Simulation summary

We ran ωB97X-D3(BJ) on the product complex of the gas-phase protolysis WBr4F + HF → WBr3F2 + HBr (doublet) and found that its tungsten–bromine distance for the bond that the reaction cleaves is 2.78 angstrom, its W-Br MBO (bond broken on reaction) is 0.36, its hydrogen–fluorine distance for the bond that the reaction cleaves is 3.45 angstrom, its H-F MBO (bond broken on reaction) is 0.00, its distance between the W and F atoms that become bonded in the reaction is 1.83 angstrom and its W-F Mayer bond order (bond formed by the reaction) is 1.09.